Calculated properties

B2 Ba3 O12 Ti3 (P$\bar{6}$2m, no. 189), +0.8% biaxial strain in the (0001) plane by PBEsol -> energy relative to the unstrained cell 1.372 meV/atom, mean in-plane stress, positive in tension 2.143 GPa
2H-BaNiO3 (P63/mmc), -0.75% biaxial strain in the (10-10) plane by PBEsol -> energy relative to the unstrained cell 1.009 meV/atom, mean in-plane stress, positive in tension -1.692 GPa
ordered GaSe$_{0.5}$S$_{0.5}$ (R3m, no. 160), +1% biaxial strain in the (0001) plane by rev-vdW-DF2 -> energy relative to the unstrained cell 1.479 meV/atom, mean in-plane stress, positive in tension 1.131 GPa
ordered Cd$_{0.2}$Zn$_{0.8}$S$_{0.4}$Te$_{0.6}$ (R3m, no. 160), +1.6% biaxial strain in the (10-10) plane by r²SCAN -> energy relative to the unstrained cell 4.024 meV/atom, mean in-plane stress, positive in tension 1.526 GPa